low-density amorphous InGaZnO4 (5.24 g/cm³), In atom (neighbours O at 2.05, 2.08, 2.19, 2.19 and 2.20 Å; nearest metal Zn at 3.03 Å; 4.69 Å from the defect) at an O vacancy (charge +1; the missing O was bonded to 2 Ga and 1 Zn; nearest metals Ga at 1.8 Å, Zn at 2.1 Å, Ga at 2.5 Å, In at 3.4 Å and In at 3.7 Å)
functional: HSE06 on r²SCAN geometries
remark: a learned potential made the glass; this form is never the stable one in HSE06
integrated s spin density within the atom's PAW sphere: 0.001 electrons
p-orbital spin population in the atom's PAW sphere: 0.000 electrons
d-projected spin population within the atomic PAW sphere: 0.001 electrons